Calculated properties

- B2Al2NAsP2 (space group C2): HISS cell volume per atom 14 Å³/atom
- Ru4GeSi (space group P4/mmm): r²SCAN-L cell volume per atom 15 Å³/atom